At the r²SCAN level, Pt4AgTiCu4 (space group Pmmm) (-1.5% biaxial strain in the (100) plane) shows a first-shell Pt bond distance (max.) of 2.880 Å and a (100) out-of-plane strain of 2.055 %.